Simulation summary

PBEsol gives a Sn_As center in rhombohedral BaMg2As2O8 (R-3, rhombohedral) (1 in 8) a M_tot per cell of 1 Bohr magnetons and a largest single-site spin moment (m_max) of 0.535 Bohr magnetons.
HSE12 predicts that a sheet of SbSeCl (P3m1) (1 layer) (remark: doubtful) has an ionization potential of 6.4 eV.
r2SCAN+SOC gives the (0 1 0) face of monoclinic K3LaF6 (C2/m, monoclinic) (6.7 Å film) (remark: doubtful: it includes the strain energy of another functional's geometry) a surface energy σ of 0.3 J m-2.
PBEsol gives monoclinic La2CrO6 (C2/c, monoclinic) a formation energy of -2.9 eV per atom.
PBEsol gives an Al_Cu center in tetragonal Ba2CuZnO4 (P4/mmm, tetragonal) (1 in 4) a D(E) averaged from about 0.4 eV below to about 0.4 eV above E_F of 0.148 states/eV per atom.
HSE06 predicts that orthorhombic GaAlBAs3 (Imm2, orthorhombic) has a V/N of 20 Å³/atom.
r²SCAN gives the (1 0 0) face of orthorhombic Zr2Co2Al (Immm, orthorhombic) (4.0 Å film) a surface energy σ of 2.0 J m-2.
HSE12s gives a (010) film of V3W3Cr2 (about 8 Å thick ({110} on the underlying tetragonal axes), with Nb for the outermost V) a D(E) averaged from about 0.2 eV below to about 0.2 eV above E_F of 0.613 states/eV per atom.
r2SCAN+SOC predicts that Mg6RhBi2 (P-62m) (remark: doubtful: it includes the strain energy of another functional's geometry) has a formation energy of -0.3 eV per atom.
PBEsol gives the (1 1 0) face of cubic PtCu2Al (F-43m, cubic) (8.4 Å film) a surface energy σ of 1.6 J m-2.
PBEsol gives a (110) film of CaPtZn3 (about 10 Å thick ({112} on the underlying tetragonal axes), with Ba for the outermost Ca) a nearest-neighbor distance averaged over all atoms of 2.582 Å, a geometric thickness (center to center of the outermost atoms) of 9.005 Å and a substituent–host nearest-neighbor distance in the film of 3.101 Å.
HSE12s predicts that a neutral P interstitial in InGaAlP3 (P1) (24-atom cell) (remark: doubtful) has a M_tot per cell of 0.500 Bohr magnetons and a largest single-site spin moment (m_max) of 0.104 Bohr magnetons.
r²SCAN gives monoclinic Cd4MgS3Se2 (Cm, monoclinic) a formation energy of -0.9 eV per atom.
PBEsol gives the (1 1 0) face of tetragonal Ru2NiCu (P4/mmm, tetragonal) (5.4 Å film) a workfunction of 5.0 eV.
PBEsol gives tetragonal Y3Cu2Au (P4/mmm, tetragonal) (remark: doubtful) an isotropic shear modulus μ (Hill approximation) of 35.44 GPa, a VRH Poisson's ratio of 0.314, an isotropic aggregate V_P of 4.089 km/s, a polycrystalline shear wave velocity of 2.128 km/s and a Debye temperature (elastic) of 257.4 K.
TPSS gives a neutral V_Pt center (site 4 of 4) in tetragonal Mg2Pt9Ga (P4/mmm, tetragonal) (24-atom cell) a D(E) averaged from about 0.4 eV below to about 0.4 eV above E_F of 0.696 states/eV per atom.
r²SCAN gives a S_P center in cubic BaPdP (P2_13, cubic) (1 in 16) a ΔE_sub of -0.7 eV.
WC gives a Cd_In center (site 2 of 2) in orthorhombic In3GaAs2Sb2 (Amm2, orthorhombic) (1 in 12) (remark: doubtful: it includes the strain energy of another functional's geometry) a ΔE_sub of 0.7 eV.
PET-OMat-S+D3(BJ) (machine-learned potential) gives BeHgZnTe3 (Imm2) (remark: without LO-TO splitting) a highest Γ-point phonon frequency of 453 cm⁻¹.
SOGGA gives orthorhombic Sr2MgSb2 (Cmc2_1, orthorhombic) a formation energy of -0.9 eV per atom.
HSE06 gives a neutral V_Ge center in monoclinic HfGe2SiO8 (C2/m, monoclinic) (24-atom cell, from the pure elements) a formation energy of 11.4 eV.
r²SCAN gives trigonal ScAg2InO4 (P-3m1, trigonal) (remark: doubtful) a reciprocal of the direction-averaged inverse hole effective mass of 0.778 m0.
HSE06 gives Ge substituting for Si in YAu2Si2 (I4/mmm) (1 in 10) a ΔE_sub of 0.2 eV.
PBEsol predicts that the (1 0 0) face of orthorhombic ordered Zr0.75Ti0.25O2 (Cmmm, orthorhombic) (10.1 Å film) has a surface energy σ of 1.0 J m-2.